Simulation summary

r2SCAN+rVV10 predicts that Ga3 N20 O56 Re1 (P1, #1) has a density of 2.65 g/cm3, an energy relative to competing phases of 49 meV/atom and a cohesive energy of 3.84 eV per atom.
r2SCAN+rVV10 gives Be3 Ge1 Ni4 (P4/mmm, #123) an atomic volume of 9.5 Å^3/atom.
r2SCAN+rVV10 predicts that Ge1 Na3 Te3 (P2₁/c, #14) has a formation enthalpy of -0.78 eV per atom.
DFT-r2SCAN predicts that Al4TiO8 (C2/m) has a formation enthalpy of -3.29 eV per atom.
HSE06, as a correction to r2SCAN+rVV10 predicts that the (100) facet of Ge1 Se3 Si1 (P2₁/c, #14) has a HSE06-calculated ionization energy (IE) of 4.91 eV and a depth of the HSE06 conduction band edge below the vacuum level at the most stable surface of 3.40 eV.
DFT-HSE06 predicts that Ba3V2O7 (I4/mmm) has a calculated direct gap Eg^dir of 1.80 eV.
DFT-r2SCAN predicts that Ac5 O12 Rh2 (C2/m, #12) has a density of 8.05 g/cm3, an energy relative to competing phases of -16 meV/atom and a cohesive energy of 6.02 eV per atom.
DFT-r2SCAN predicts that the (001) facet of Hf2 Si2 Ti1 (P4/mbm, #127) (remark: on the Hf side of (001), next to Hf) has a r2SCAN energy of H₂O fragments coadsorbed on neighboring sites of -3.88 eV.
DFT-HSE06 gives Ba2 Ge1 S4 (Pnma, #62) a calculated band-gap energy of 3.38 eV.
the study of doping limits (r2SCAN, against HSE06's band edges) gives CuNbO3 (C2/m) an n-type Fermi-level limit below EC of 0.86 eV and a p-type pinning energy relative to the VBM of 0.83 eV.
vdW-DF-cx predicts that Au1 O2 Pb1 (P1̄, #2) has a calculated band-gap energy of 0.22 eV.
DFT-r2SCAN gives Ga6 Rh1 Sr1 (P4/mmm, #123) a net magnetization of 0.00 μB/atom.